Calculated properties

HSE06 run on NaCaAs (No. 216) finished: computed min. direct gap = 2.43 eV
PBE run on ScIrAs (No. 216) finished: formation energy per atom = -0.79 eV atom⁻¹
VASP (PBEsol with hybrid band edges) run on crystal of MoS2 grown at anion share 0.85 and a temperature of 1100 °C, with niobium doping of 10^20.67 per cm³ finished: log10 of the hole concentration in cm⁻³ = 20.67, dopant chemical potential relative to saturation = 0.103 eV
RPBE run on NiBi2 (P-3m1), (0001) surface finished: RPBE adsorption energy of H = 0.41 eV, RPBE adsorption energy of CO = -0.20 eV, relative adsorption energy E_ad(H) − E_ad(CO) at the RPBE level = 0.61 eV
r2SCAN run on Li2Ca3S4 (No. 166) finished: atomic volume = 20.5 Å^3/atom
learned potential, on a structure that it relaxed and DFT didn't run on ErNi2Si2(103) slab (No. 139) finished: MLIP adsorption energy of H (MLIP-relaxed structure, no DFT relaxation) = -0.41 eV, MLIP adsorption energy of N (MLIP-relaxed structure, no DFT relaxation) = -1.11 eV, hydrogen adsorption energy minus nitrogen adsorption energy from a machine-learning force field (MLFF), on an MLFF-optimised structure not optimised by DFT = 0.70 eV
HSE06 run on PbSnS3 (Pnma) finished: computed min. direct gap = 1.64 eV; vs experiment: band gap = 1.05 eV (orthorhombic)
HSE06 run on Cu2WTe4 (No. 121) finished: computed min. direct gap = 1.29 eV
r2SCAN run on BaSm2PtO5 (P4/mbm) finished: K_0 = 143 GPa
r2SCAN run on Cu: the Cu(111) surface with 3 O added, structure f1dcc8 finished: net change in energy since the start = -3.54 eV
PBEsol run on Al4AsSb3 on GaSb at +0.9% strain, cation first finished: unsigned barrier strain = 2.15 %
Our DFT code (LDA) run on Si(110) substrate coated successively with 3-plane GaP, Sb and Pt finished: Schottky barrier to the conduction band = 0.896 eV, base-10 logarithm of the density of mid-gap states = 13.36 per eV and cm², work of separation = 1.70 J m⁻²
r2SCAN run on LaSm3Bi8O18 (No. 8) finished: ρ = 8.03 g/cc, energy above the convex hull of competing phases = 11 meV atom⁻¹
r2SCAN run on cubic perovskite RbTaO3 finished: net magnetization = 0.00 μ_B/atom
r2SCAN run on CsNO2 (No. 63) finished: computed E_g = 2.70 eV
r2SCAN run on Ac3Al3Si3O12N2 (No. 5) finished: shallow-donor binding energy in the hydrogenic effective-mass approximation = 55.21 meV, a_B* of a hydrogen-like donor = 9.4 Å, ε_static (point-charge screening) = 14.2